We ran WC on K₂SiAsP (Ima2) (-2.4% uniaxial strain along [001]) and found that its computed bandgap is 1.08 eV.
When Mn2B2Ge (Cmmm) is calculated with RPA@PBEsol (remark: doubtful: it includes the strain energy of another functional's geometry), the E_f is -0.09 eV per atom.